{"compound": "HfO2", "space_group": "Pnma", "method": "r2SCAN+rVV10", "heat of formation [eV/atom]": -3.83, "measured": "HfO2 (phase not stated): formation enthalpy -271.5 kcal/mol, or -3.924 eV/atom (298 K)"}